{"compound": "ThScCBi", "space_group": "P4/nmm", "method": "r2SCAN", "volume per atom [Å3/atom]": 24.2}
{"compound": "C28H24N2O4S4", "space_group": "P-1", "method": "r²SCAN+rVV10 shifted to the HSE06 gap", "index of refraction at 589 nm along a principal axis tilted 48° from b": 1.06, "refractive index for 589 nm light polarised at an angle of 43° to the a-axis": 1.37, "RI at 589 nm (19° from the c axis)": 2.08}
{"compound": "Bi3O2F5", "space_group": "Pnma", "method": "r²SCAN shifted to the HSE06 gap", "real part of the refractive index for E ∥ a at 589 nm": 2.06, "b-axis refractive index at 589 nm": 2.04, "index of refraction along c at a wavelength of 589 nm": 2.02}
{"compound": "Cs2PbNpS4", "space_group": "P2/m", "method": "r²SCAN+rVV10", "volume per atom [Å3/atom]": 30.6}
{"compound": "Sr3LaNb3O12", "space_group": "R3", "method": "r2SCAN", "zz component of the La electric-field-gradient tensor in its principal axis system [×10²¹ V/m²]": 1.89, "quadrupole asymmetry parameter for lanthanum": 0.00, "size of the La NMR quadrupolar coupling C_Q [MHz]": 9.40, "highest La NQR frequency [MHz]": 2.01}
{"compound": "BaB5O7F3", "space_group": "Cmc21", "method": "r²SCAN shifted to the HSE06 gap", "real part of the refractive index for E ∥ a at 589 nm": 1.55, "b-axis refractive index at 589 nm": 1.49, "index of refraction along c at a wavelength of 589 nm": 1.54}
{"compound": "Ba2(BO3)I", "space_group": "P-3m1", "method": "r2SCAN", "convex hull distance ΔE_hull [meV per atom]": 0.0, "E_coh [eV per atom]": 5.72, "density ρ [g cm⁻³]": 4.78, "E_form (SOC) [eV per atom]": -2.854}
{"compound": "Ba8RhAu2Ga", "space_group": "Cmmm", "method": "r2SCAN", "real part of the dielectric constant at a wavelength of 633 nm": -6.7, "imaginary part of the dielectric function at 633 nm": 11}